According to PET-OMat-S (machine-learned potential), CrFePtNi (space group P4mm) has a bulk elastic modulus of 189 GPa.
At the PBE+U level, Gd3MnB7 (space group Cmcm) shows a magnetization M of 1.9 μ_B/atom.
According to r²SCAN, ordered Sn0.625Ge0.125Si0.25 (space group Cm) has a formation energy from the elements of 0.1 eV per atom.
At the GGA-PBEsol level, Ga4AlP2As3 (space group I-4m2) shows a crystallographic density D_x of 4.547 g/cm^3, a mean NN distance of 2.402 angstrom, a length of lattice vector a of 3.940 angstrom, a c of 27.88 angstrom and an average Ga-site bond length (4 nearest neighbors) of 2.407 angstrom.